Computed values

P42/nmc tetragonal ZrO₂, La on 12.5% of cation sites, compensating O vacancies on 3.12% of O sites (-2% biaxial strain relative to the polar phase's (111) plane, lowest-energy orientation for this phase, one Zr₂₈La₄O₆₂ SQS cell) was studied in r²SCAN+rVV10 (remark: not checked against measurements; the tetragonal cell is distorted, and is tetragonal only on average), where its shortest edge length of the pseudo-cubic unit cell equals 5.137 Å, its intermediate pseudocubic lattice parameter equals 5.151 Å and its longest pseudocubic lattice parameter equals 5.234 Å.